First-principles data

Formula  System  Functional  Remark  Result
SiO₂(0001) (α-quartz, 9.7 geminal SiOH/nm²)  etch step (*O)2SiF2 + H2(g) → (*O)SiHF2 + *OH (H2 breaking the Si-O back bond), periodic slab with a lateral area of 1.44 nm²  HSE06-D3(BJ)//r2SCAN+rVV10  -  theoretical band gap of the thin slab before the reaction step, including surface states 7.41 eV; slab HOMO energy vs. vacuum before the reaction step -9.11 eV; slab LUMO energy vs. vacuum before the reaction step -1.70 eV; theoretical gap between the highest occupied and lowest unoccupied levels of the thin slab at the TS, including surface states 7.51 eV; theoretical HOMO–LUMO gap of the thin slab with the reaction products adsorbed, including surface states 7.48 eV
otherwise passivated Si(110):H surface  reaction AsH2* + H* → AsH* + H2(g) (elimination from an adsorbed fragment; the group's H leaves with the other site's H) at two bonded surface atoms (Si-AsH2 and Si-H), periodic cell with a 1.25 nm² cross section  r2SCAN+rVV10  its k-points omit Γ, so the gap may be too wide  theoretical thin-slab band gap including surface states before the reaction 2.06 eV; theoretical gap between the highest occupied and lowest unoccupied levels of the thin slab at the transition state (surface states included) 1.13 eV
non-crystalline Si₃N₄ with areal densities of 4.3 fluorine atoms/nm² and 4.3 NH groups/nm²  etch step (*N)3SiF + HF(g) + NH3(g) → (*N)2SiF2 + *NH + NH3(g) (HF breaking the Si-N back bond, with NH3 as the proton's relay), Si site with initial bond lengths Si-F 1.58 Å and Si-N 1.73, 1.77, 1.80 Å, breaking the 1.80 Å bond, 1.16 nm² cell  HSE06-D3(BJ)//r2SCAN+rVV10  one patch of a glass that a learned potential made; one site of one small amorphous model; the surface is metastable, as it has a lower form  theoretical band gap of the thin slab before the reaction step, including surface states 4.97 eV; slab HOMO energy vs. vacuum before the reaction step -6.93 eV; slab LUMO energy vs. vacuum before the reaction step -1.96 eV